Relaxed structures from a DFT study of Zn on Hf's site near the interface of amorphous HfO2 on amorphous In3GaZn2O8

They can include metastable forms and reference structures, such as a clean host or a free molecule. Learned potentials proposed many of the starting structures, and made any amorphous part.

A periodic cell (Ga10Hf39In30O160Zn21, charge +1, net moment 1 μB), relaxed in r2SCAN:
260
Lattice="11 0 0 0 11 0 0 0 26.6804" pbc="T T T"
O 4.354 5.725 0.293
In 1.737 9.226 0.254
O 5.082 10.994 0.493
Ga 0.836 4.062 0.737
O 3.496 8.245 0.698
In 9.632 1.807 0.939
O 10.505 5.369 0.884
Zn 5.079 1.857 1.078
O 0.42 7.752 1.097
O 7.019 5.272 1.395
Zn 6.903 7.357 1.404
O 8.853 7.321 1.524
O 7.427 9.657 1.459
In 9.615 9.368 1.778
O 0.586 2.583 1.898
In 4.873 9.492 1.943
O 0.703 10.188 1.887
In 1.891 0.933 1.955
O 1.944 5.038 1.968
In 3.666 6.489 2.081
Zn 7.225 0.394 2.31
In 8.891 5.253 2.33
O 3.576 2.139 2.414
Zn 5.933 4.104 2.441
Ga 0.743 6.442 2.401
O 9.239 0.388 2.471
O 6.445 2.259 2.49
O 5.395 7.59 2.742
O 9.155 3.188 2.762
O 3.129 10.392 2.913
Zn 3.03 3.785 3.282
O 2.128 7.334 3.275
O 4.606 5.009 3.449
O 5.775 10.689 3.545
O 10.502 5.927 3.651
In 1.538 9.238 3.701
Zn 4.225 0.834 3.835
O 10.258 9.068 3.879
Zn 7.752 2.439 3.962
In 10.993 3.356 3.989
O 7.886 5.612 4.231
O 0.681 1.258 4.274
In 9.94 0.104 4.515
In 5.76 6.569 4.66
In 9.237 7.363 4.686
O 1.854 3.945 4.773
O 7.998 0.679 4.928
O 7.277 8.085 4.882
In 6.628 9.931 5.333
O 3.478 1.324 5.492
O 9.781 3.638 5.648
O 7.042 3.094 5.674
O 3.825 6.913 5.68
O 1.841 9.317 5.763
Ga 8.079 4.649 5.855
In 1.521 1.124 6.245
In 2.598 5.257 6.211
O 6.311 5.511 6.373
O 4.739 9.707 6.354
O 10.63 0.034 6.535
Ga 3.342 8.469 6.535
O 9.901 7.925 6.57
Ga 4.253 0.416 6.909
In 7.639 1.429 6.934
Zn 5.494 3.595 6.885
Zn 0.31 9.175 6.991
O 7.468 10.357 7.212
O 5.573 1.571 7.415
O 3.817 4.244 7.508
O 8.811 5.306 7.453
O 1.003 5.509 7.474
In 10.559 3.964 7.675
O 2.736 0.309 7.927
O 0.826 2.234 7.944
Ga 9.15 7.038 7.958
O 9.055 2.308 8.12
Zn 6.362 6.066 8.185
O 2.811 8.105 8.271
In 10.305 0.579 8.6
O 6.32 4.082 8.823
O 7.542 7.558 8.773
O 0.491 9.771 8.876
Zn 1.462 6.719 8.96
In 7.033 9.689 9.103
O 10.419 6.996 9.305
Zn 5.415 1.319 9.411
Zn 2.13 1.935 9.358
In 2.637 9.801 9.55
In 4.291 4.488 9.562
O 4.986 10.385 9.619
O 7.275 1.159 9.757
In 7.984 3.329 9.788
O 10.014 4.225 9.815
O 5.263 6.454 9.834
O 9.062 10.015 9.77
O 3.983 2.455 9.875
O 2.628 5.679 10.25
Ga 10.51 8.782 10.262
O 10.412 1.171 10.593
O 1.305 8.061 10.739
O 2.304 0.463 10.779
Ga 9.789 5.876 10.818
In 7.004 7.076 11.006
O 1.641 2.967 11.2
O 7.978 5.252 11.196
In 3.761 7.207 11.151
O 6.707 9.138 11.217
In 8.504 0.509 11.305
O 9.188 7.641 11.343
In 10.579 3.037 11.591
O 3.579 9.179 11.612
Ga 5.179 10.152 11.582
O 8.458 2.665 11.814
Zn 0.746 0.386 11.884
In 3.565 1.961 11.909
O 4.049 4.106 12.082
In 2.002 4.814 12.119
O 10.833 5.178 12.238
O 10.789 9.707 12.211
O 5.457 0.943 12.259
O 5.418 6.763 12.559
In 1.26 8.263 12.822
Zn 7.965 4.202 12.927
O 2.646 6.64 13.153
In 9.147 8.667 13.156
O 8.212 10.678 13.197
O 10.792 1.623 13.263
Ga 4.972 5.11 13.287
O 2.631 1.037 13.581
O 5.266 9.918 13.679
O 6.326 4.043 13.89
O 10.694 7.352 13.939
O 1.3 3.924 13.963
Zn 5.874 8.086 13.982
O 7.696 7.649 14.098
Hf 6.364 0.57 14.228
Zn 3.413 10.327 14.261
Zn 9.706 0.504 14.449
O 9.029 4.694 14.463
Hf 10.908 5.412 14.551
Hf 1.274 2.019 14.678
O 2.153 8.833 14.66
O 4.221 5.328 14.991
O 5.121 1.93 15.161
O 8.108 1.028 15.322
Hf 3.108 7.044 15.314
O 0.408 0.178 15.454
Zn 8.253 6.581 15.56
O 4.858 8.039 15.65
Hf 5.673 3.954 15.862
O 1.489 5.973 15.854
O 10.803 3.467 16.061
Zn 8.809 3.805 16.239
O 3.175 10.651 16.219
O 6.029 10.791 16.158
O 2.481 2.244 16.256
O 6.717 5.586 16.394
O 10.002 6.143 16.427
O 7.169 2.917 16.736
Hf 1.346 9.819 16.654
Hf 4.342 1.095 16.89
O 7.642 7.998 17.003
Hf 5.829 8.966 17.163
Hf 7.773 1.017 17.322
O 0.344 3.982 17.329
O 2.513 7.905 17.276
O 10.858 8.448 17.337
O 4.429 3.503 17.43
Hf 0.691 6.58 17.648
O 9.468 10.741 17.59
Hf 2.28 3.306 17.914
O 8.776 4.791 17.947
O 5.923 1.244 18.348
O 9.262 2.093 18.255
Hf 7.022 6.131 18.314
Hf 9.034 8.87 18.28
O 5.336 7.428 18.43
O 1.323 10.732 18.44
O 4.505 9.947 18.463
O 7.243 10.041 18.539
O 3.421 1.775 18.69
O 2.115 5.173 18.688
O 0.956 2.207 19.108
Hf 10.505 0.598 19.194
Hf 10.132 3.679 19.307
O 6.087 4.778 19.271
Hf 3.593 8.193 19.348
O 10.704 5.835 19.392
O 8.389 7.218 19.436
Hf 5.299 2.981 19.456
O 1.47 7.73 19.679
O 10.027 9.541 19.938
Hf 5.924 10.71 20.041
Hf 2.507 0.69 20.136
O 6.873 2.401 20.494
O 8.68 4.479 20.503
Hf 1.526 5.785 20.609
O 3.621 6.578 20.587
O 9.849 1.987 20.656
O 2.704 9.71 20.703
O 4.536 1.039 20.761
O 5.062 9.046 20.869
O 0.631 0.206 20.993
O 0.442 4.033 21.021
O 4.294 3.693 21.081
Hf 9.311 6.296 21.052
Hf 0.682 9.085 21.166
O 7.327 10.632 21.413
O 2.301 1.96 21.732
O 0.099 6.977 21.798
Hf 7.588 3.475 21.953
Hf 0.3 2.17 22.075
O 8.084 7.564 22.056
Hf 4.411 5.497 22.169
O 6.431 5.172 22.325
O 2.276 5.633 22.495
Hf 4.179 2.153 22.644
Hf 3.907 9.128 22.58
Hf 8.225 9.479 22.655
O 1.968 8.552 22.783
O 10.247 9.383 22.767
O 8.878 5.25 22.949
O 4.172 0.032 23.105
O 6.238 2.362 23.197
O 8.971 2.562 23.238
O 4.804 7.347 23.219
O 4.066 4.063 23.587
O 0.611 0.673 23.705
Hf 7.292 6.533 23.749
O 0.469 3.263 23.807
Hf 1.381 6.854 23.803
O 7.285 8.591 24.238
O 8.633 10.872 24.23
Hf 9.74 4.207 24.531
Hf 7.558 1.671 24.625
O 3.251 1.855 24.563
Hf 10.533 10.234 24.673
O 3.778 9.18 24.825
O 6.148 0.171 24.888
O 10.964 5.894 24.867
O 5.796 5.789 24.969
O 2.827 6.292 25.019
Hf 4.141 0.109 25.247
Hf 1.184 1.888 25.249
O 0.606 8.486 25.218
O 8.036 3.49 25.417
O 8.48 6.178 25.387
Hf 3.86 4.289 25.567
Hf 4.521 7.363 25.566
Hf 7.299 9.881 26.06
O 10.862 0.546 26.183
O 10.596 3.101 26.176
O 9.301 9.122 26.191
O 2.169 3.503 26.27
Zn 6.757 4.637 26.279
Hf 10.052 7.095 26.328
O 5.29 3.14 26.351
O 2.399 0.287 26.486
O 6.063 8.277 26.545
O 7.957 0.948 26.592

A periodic cell (Ga10Hf39In30O160Zn21), relaxed in r2SCAN:
260
Lattice="11 0 0 0 11 0 0 0 26.6804" pbc="T T T"
In 1.743 9.223 0.25
O 4.377 5.728 0.312
O 5.096 10.983 0.484
Ga 0.84 4.059 0.732
O 3.497 8.244 0.71
In 9.632 1.807 0.929
O 10.514 5.372 0.898
Zn 5.092 1.841 1.074
O 0.419 7.756 1.102
O 7.029 5.263 1.397
Zn 6.905 7.347 1.406
O 8.853 7.316 1.53
O 7.433 9.661 1.468
In 9.619 9.368 1.777
In 1.902 0.931 1.943
O 0.594 2.581 1.897
In 4.887 9.488 1.94
O 0.71 10.189 1.885
O 1.951 5.034 1.964
In 3.67 6.49 2.091
Zn 7.236 0.394 2.321
In 8.897 5.249 2.336
O 3.586 2.136 2.411
Zn 5.932 4.099 2.434
Ga 0.744 6.436 2.396
O 9.25 0.39 2.47
O 6.45 2.255 2.495
O 9.162 3.185 2.757
O 5.403 7.587 2.751
O 3.139 10.39 2.909
Zn 3.037 3.781 3.28
O 2.127 7.329 3.277
O 4.612 5.004 3.45
O 5.784 10.684 3.549
O 10.508 5.925 3.656
In 1.544 9.237 3.692
Zn 4.234 0.83 3.835
O 10.262 9.064 3.876
Zn 7.764 2.441 3.963
In 0.004 3.347 3.987
O 7.89 5.61 4.232
O 0.693 1.25 4.27
In 9.95 0.1 4.514
In 5.768 6.565 4.665
In 9.246 7.36 4.691
O 1.863 3.942 4.772
O 8.009 0.679 4.928
O 7.287 8.082 4.888
In 6.641 9.931 5.338
O 3.499 1.319 5.496
O 9.78 3.621 5.636
O 7.043 3.093 5.67
O 3.831 6.903 5.677
O 1.85 9.311 5.751
Ga 8.082 4.645 5.855
In 1.537 1.109 6.237
In 2.606 5.244 6.226
O 6.319 5.509 6.377
O 4.751 9.698 6.352
O 10.646 0.012 6.529
Ga 3.35 8.464 6.525
O 9.913 7.916 6.574
Ga 4.271 0.409 6.919
In 7.648 1.434 6.937
Zn 5.503 3.59 6.894
Zn 0.331 9.155 6.995
O 7.481 10.361 7.216
O 5.587 1.569 7.421
O 8.829 5.301 7.439
O 3.83 4.24 7.523
O 0.997 5.503 7.467
In 10.559 3.947 7.672
O 2.741 0.288 7.91
O 0.837 2.226 7.918
Ga 9.159 7.028 7.962
O 9.067 2.302 8.118
Zn 6.364 6.061 8.194
O 2.803 8.099 8.254
In 10.303 0.549 8.584
O 6.343 4.08 8.824
O 7.55 7.544 8.767
O 0.493 9.738 8.881
Zn 1.451 6.719 8.956
In 7.04 9.658 9.101
Zn 2.145 1.933 9.334
O 10.411 6.976 9.32
Zn 5.445 1.318 9.43
In 2.642 9.791 9.539
In 4.327 4.469 9.587
O 5.023 10.388 9.586
O 7.304 1.202 9.79
In 7.989 3.325 9.828
O 10.013 4.216 9.816
O 5.275 6.453 9.842
O 9.056 9.992 9.767
O 4 2.434 9.876
O 2.653 5.687 10.2
Ga 10.509 8.764 10.287
O 10.421 1.127 10.56
O 2.302 0.458 10.738
Ga 9.771 5.853 10.832
O 1.295 8.009 10.764
In 6.995 7.067 11.036
O 1.658 2.986 11.103
O 7.968 5.236 11.215
In 3.753 7.212 11.153
O 6.701 9.13 11.215
In 8.527 0.501 11.317
O 9.171 7.609 11.365
In 10.617 2.972 11.548
O 3.585 9.191 11.539
Ga 5.181 10.159 11.57
Zn 0.796 0.316 11.897
In 3.542 1.949 11.92
O 8.501 2.687 11.876
O 4.095 4.112 12.028
In 2.041 4.815 12.033
O 5.461 0.947 12.241
O 10.832 5.108 12.246
O 10.771 9.654 12.19
O 5.401 6.767 12.57
In 1.188 8.178 12.865
Zn 8 4.234 12.998
O 2.643 6.631 13.131
O 10.841 1.515 13.16
In 9.132 8.647 13.187
O 8.195 10.685 13.191
Ga 4.937 5.113 13.302
O 2.579 1.018 13.54
O 5.192 9.932 13.664
O 1.509 3.924 13.859
O 6.325 4.088 13.903
O 10.627 7.269 13.966
Zn 5.78 8.107 13.992
O 7.615 7.781 14.149
Hf 6.327 0.556 14.227
Zn 3.332 10.356 14.259
Zn 9.682 0.568 14.427
Hf 10.948 5.21 14.436
O 8.928 5.016 14.553
Hf 1.163 2.09 14.7
O 2.114 8.803 14.685
O 4.175 5.325 15.001
O 5.111 1.952 15.151
O 8.068 0.983 15.335
O 10.602 3.249 15.327
Hf 3.047 7.019 15.367
O 0.361 0.148 15.454
Zn 8.112 6.561 15.517
O 4.784 8.045 15.669
O 1.3 5.999 15.834
Hf 5.69 3.965 15.881
O 5.96 10.797 16.146
Zn 8.978 3.636 16.232
O 3.123 10.671 16.228
O 2.405 2.297 16.278
O 6.607 5.642 16.444
Hf 1.291 9.809 16.627
O 7.232 2.968 16.716
Hf 4.264 1.163 16.869
O 7.569 8.037 17.003
O 9.623 6.173 17.097
Hf 5.774 9.01 17.165
Hf 7.75 1.022 17.326
O 2.526 7.824 17.31
O 10.861 8.367 17.284
O 4.423 3.504 17.409
O 9.437 10.716 17.612
O 0.374 4.26 17.681
O 8.906 5.039 17.745
Hf 0.735 6.471 17.784
Hf 2.167 3.388 17.937
O 9.268 2.13 18.215
Hf 9.055 8.792 18.235
O 5.879 1.277 18.304
Hf 6.951 6.184 18.34
O 1.29 10.702 18.439
O 5.308 7.449 18.463
O 4.457 9.955 18.501
O 7.213 10.068 18.533
O 3.373 1.832 18.697
O 2.327 5.283 18.814
O 0.918 2.171 19.099
Hf 10.476 0.585 19.189
Hf 10.204 3.709 19.296
O 6.08 4.769 19.273
Hf 5.242 2.989 19.435
Hf 3.567 8.19 19.356
O 10.717 5.89 19.549
O 8.34 7.231 19.467
O 1.462 7.72 19.709
O 10.031 9.489 19.92
Hf 5.933 10.737 20.04
Hf 2.493 0.677 20.105
O 6.84 2.379 20.457
O 8.669 4.504 20.453
O 4.518 1.058 20.744
O 9.829 1.982 20.658
Hf 1.557 5.789 20.687
O 3.637 6.697 20.744
O 2.698 9.703 20.713
O 5.093 9.086 20.892
O 0.614 0.194 20.986
O 0.495 3.997 21.011
O 4.283 3.716 21.101
Hf 9.3 6.307 21.069
Hf 0.672 9.08 21.175
O 7.341 10.665 21.419
O 2.294 1.933 21.722
Hf 7.6 3.455 21.89
O 0.104 6.974 21.887
Hf 0.291 2.143 22.061
O 8.065 7.579 22.079
Hf 4.434 5.491 22.214
O 6.45 5.161 22.32
Hf 4.169 2.144 22.629
O 2.287 5.606 22.562
Hf 3.921 9.106 22.565
Hf 8.21 9.493 22.66
O 1.971 8.554 22.801
O 10.23 9.396 22.771
O 8.887 5.256 22.945
O 4.181 0.013 23.095
O 6.24 2.357 23.169
O 8.961 2.563 23.219
O 4.86 7.353 23.268
O 4.082 4.043 23.616
O 0.605 0.662 23.704
O 0.459 3.248 23.797
Hf 7.284 6.541 23.751
Hf 1.372 6.864 23.819
O 8.628 10.882 24.24
O 7.288 8.604 24.261
O 3.232 1.829 24.544
Hf 9.74 4.205 24.514
Hf 7.549 1.682 24.603
Hf 10.523 10.234 24.675
O 3.77 9.174 24.837
O 6.145 0.18 24.881
O 10.965 5.884 24.89
O 5.796 5.771 24.979
O 2.833 6.301 25.048
Hf 4.139 0.101 25.232
Hf 1.184 1.887 25.237
O 0.594 8.484 25.226
O 8.043 3.488 25.411
O 8.474 6.187 25.39
Hf 3.867 4.302 25.585
Hf 4.529 7.365 25.569
Hf 7.293 9.895 26.066
O 10.865 0.55 26.183
O 10.6 3.108 26.176
O 9.299 9.128 26.203
O 2.176 3.495 26.268
Zn 6.766 4.629 26.28
Hf 10.046 7.093 26.334
O 5.291 3.135 26.358
O 2.405 0.283 26.489
O 7.95 0.956 26.59
O 6.063 8.281 26.563

A periodic cell (Ga10Hf39In30O160Zn21, charge -1, net moment 1 μB), relaxed in r2SCAN:
260
Lattice="11 0 0 0 11 0 0 0 26.6804" pbc="T T T"
O 7.761 0.902 0.037
In 1.69 9.244 0.138
O 4.3 5.592 0.272
O 4.965 10.978 0.465
O 3.429 8.221 0.643
Ga 0.88 4.114 0.712
In 9.501 1.94 0.864
O 10.516 5.411 0.886
Zn 5.049 1.865 0.991
O 0.432 7.765 1.039
O 6.965 5.394 1.53
Zn 6.918 7.5 1.487
O 7.362 9.608 1.46
O 8.879 7.371 1.552
In 9.582 9.449 1.726
O 0.679 10.201 1.815
In 1.83 0.963 1.91
O 0.573 2.647 1.895
In 4.787 9.502 1.913
O 1.943 5.059 1.984
In 3.66 6.476 2.033
Zn 7.177 0.417 2.168
O 3.552 2.168 2.323
In 8.898 5.295 2.317
O 9.2 0.455 2.423
Ga 0.732 6.474 2.361
O 6.382 2.295 2.452
Zn 5.914 4.129 2.476
O 9.113 3.222 2.738
O 5.323 7.628 2.756
O 3.082 10.444 2.887
Zn 3.018 3.791 3.25
O 2.123 7.363 3.233
O 4.581 5.024 3.474
O 5.759 10.73 3.481
O 10.522 5.949 3.642
In 1.513 9.258 3.645
Zn 4.22 0.884 3.759
O 10.253 9.114 3.839
Zn 7.721 2.417 3.917
In 0.004 3.378 3.939
O 0.697 1.26 4.225
O 7.923 5.631 4.243
In 9.938 0.144 4.465
In 5.772 6.577 4.645
In 9.247 7.397 4.641
O 1.873 3.915 4.773
O 7.283 8.109 4.802
O 7.999 0.689 4.912
In 6.628 9.955 5.254
O 3.507 1.349 5.443
O 9.834 3.641 5.622
O 7.088 3.091 5.66
O 3.846 6.9 5.652
O 1.854 9.314 5.711
Ga 8.131 4.645 5.838
In 1.553 1.134 6.196
In 2.654 5.228 6.192
O 4.746 9.711 6.271
O 6.352 5.519 6.358
O 10.66 0.042 6.492
O 9.932 7.924 6.529
Ga 3.357 8.469 6.473
Ga 4.281 0.418 6.847
In 7.668 1.4 6.937
Zn 5.55 3.588 6.857
Zn 0.339 9.178 6.949
O 7.46 10.324 7.161
O 5.601 1.556 7.388
O 8.869 5.293 7.439
O 3.876 4.22 7.496
O 1.073 5.497 7.466
In 10.626 3.952 7.648
O 2.78 0.292 7.878
O 0.899 2.226 7.916
Ga 9.214 7.03 7.929
O 9.119 2.291 8.069
Zn 6.429 6.051 8.174
O 2.885 8.085 8.218
In 10.378 0.567 8.566
O 7.61 7.535 8.746
O 6.402 4.054 8.789
O 0.563 9.749 8.835
Zn 1.56 6.699 8.953
In 7.092 9.651 9.072
O 10.5 6.995 9.262
Zn 5.465 1.254 9.391
Zn 2.196 1.91 9.351
In 4.391 4.44 9.55
In 2.72 9.766 9.508
O 5.027 10.328 9.612
O 7.34 1.119 9.681
In 8.076 3.307 9.747
O 9.131 9.993 9.707
O 10.107 4.187 9.782
O 5.349 6.414 9.834
O 4.062 2.415 9.883
O 2.735 5.623 10.232
Ga 10.599 8.771 10.242
O 10.494 1.164 10.544
O 2.39 0.416 10.736
Ga 9.882 5.86 10.746
O 1.445 8.019 10.684
In 7.08 7.034 11.026
In 3.838 7.167 11.146
In 8.579 0.484 11.246
O 1.727 2.907 11.189
O 8.084 5.219 11.153
O 6.772 9.092 11.171
O 9.248 7.614 11.301
In 10.667 3.006 11.624
O 3.647 9.132 11.649
Ga 5.258 10.091 11.6
O 8.54 2.618 11.744
Zn 0.832 0.35 11.836
In 3.669 1.876 11.926
O 4.179 4.036 12.114
In 2.136 4.742 12.1
O 10.979 5.204 12.125
O 10.889 9.649 12.083
O 5.578 0.873 12.232
O 5.472 6.757 12.555
In 1.435 8.305 12.791
Zn 8.148 4.163 12.887
In 9.215 8.656 13.111
O 8.292 10.636 13.109
O 10.915 1.5 13.212
O 2.681 6.555 13.184
Ga 5.064 5.095 13.31
O 2.803 0.909 13.584
O 5.391 9.849 13.691
O 10.805 7.42 13.827
O 1.359 3.862 13.909
O 6.568 4.25 13.879
O 7.788 7.553 14.061
Zn 5.948 8.005 14.072
Hf 6.487 0.47 14.237
O 9.483 4.235 14.264
Hf 0.018 5.478 14.349
Zn 3.553 10.261 14.379
Zn 9.893 0.42 14.514
Hf 1.37 1.973 14.657
O 2.312 8.724 14.694
O 4.4 5.304 15.03
O 5.371 2.003 15.101
O 8.235 0.631 15.367
Hf 3.19 6.92 15.396
O 0.564 10.883 15.361
Zn 8.209 6.716 15.722
O 4.879 8.053 15.694
O 1.485 5.805 15.844
Hf 6.065 3.945 15.858
O 9.941 5.975 16.141
O 2.694 2.419 16.161
O 0.137 2.473 16.164
Zn 9.479 3.607 16.166
O 5.991 10.845 16.181
O 3.286 10.679 16.313
O 7.691 2.91 16.478
O 6.807 5.65 16.606
Hf 1.471 9.632 16.659
Hf 4.343 1.346 16.81
O 7.577 8.158 16.975
Hf 7.782 0.951 17.31
O 2.491 7.792 17.263
O 10.784 8.278 17.314
Hf 5.78 9.093 17.272
O 4.912 3.533 17.425
Hf 0.416 6.301 17.539
Hf 1.447 3.045 17.716
O 10.688 4.2 17.786
O 9.502 10.725 17.861
O 5.904 1.373 18.298
Hf 9.043 8.797 18.285
O 5.09 7.492 18.363
O 7.209 10.129 18.544
O 1.817 10.244 18.519
O 3.199 2.004 18.595
O 7.998 4.516 18.564
Hf 6.654 6.149 18.557
O 8.852 1.929 18.709
O 1.875 4.992 18.67
O 4.66 9.995 18.848
O 0.601 1.869 19.112
Hf 3.367 8.406 19.261
Hf 5.021 3.07 19.44
O 8.069 7.258 19.449
Hf 9.693 3.62 19.461
O 10.446 6.083 19.479
Hf 9.803 0.418 19.833
O 5.506 5.114 19.812
O 1.526 7.672 19.9
Hf 2.38 0.665 19.977
O 10.005 9.2 20.03
Hf 6.128 0.103 20.116
Hf 1.246 5.667 20.511
O 6.622 2.384 20.551
O 4.407 1.158 20.653
O 8.431 4.652 20.684
O 4.11 7.489 20.931
O 2.805 9.79 20.853
O 8.08 10.935 20.926
O 0.486 0.118 20.992
O 3.942 3.718 21.042
O 0.215 4.014 20.977
O 9.549 2.122 21.091
Hf 9.155 6.487 21.128
Hf 0.689 9.033 21.288
O 2.158 1.933 21.646
O 5.897 9.815 21.735
Hf 4.486 5.576 21.812
O 10.998 6.963 21.934
Hf 0.276 2.21 22.139
Hf 7.449 3.417 22.054
O 7.873 7.699 22.066
O 2.361 5.808 22.188
O 6.372 5.128 22.419
Hf 4.034 9.086 22.54
Hf 4.003 2.216 22.572
Hf 7.889 9.668 22.581
O 10.007 9.454 22.76
O 1.963 8.547 22.864
O 8.812 5.404 23.037
O 3.923 0.087 23.091
O 6.05 2.339 23.207
O 4.027 4.182 23.442
O 4.999 7.332 23.356
O 8.587 2.773 23.615
O 0.486 0.732 23.703
Hf 1.365 6.815 23.7
O 0.317 3.334 23.791
Hf 7.157 6.61 23.764
O 8.414 10.987 24.229
O 7.285 8.633 24.301
O 3.157 1.991 24.518
Hf 10.306 10.301 24.614
Hf 9.589 4.311 24.675
O 3.789 9.162 24.779
O 6.007 0.164 24.879
Hf 7.182 1.889 24.927
O 10.933 5.943 24.881
O 2.82 6.234 24.911
O 5.776 5.68 25.029
Hf 4.015 0.138 25.141
O 0.481 8.537 25.166
Hf 1.089 1.937 25.258
Hf 3.93 4.198 25.411
O 8.416 6.154 25.472
Hf 4.469 7.304 25.535
O 5.422 2.871 26.026
O 8.133 3.479 25.969
Hf 7.178 9.869 26.025
O 10.7 0.639 26.159
O 10.647 3.183 26.185
O 2.199 3.525 26.247
O 9.22 9.177 26.195
Hf 10.048 7.167 26.3
O 2.284 0.331 26.398
Zn 6.873 4.886 26.383
O 6.01 8.216 26.538
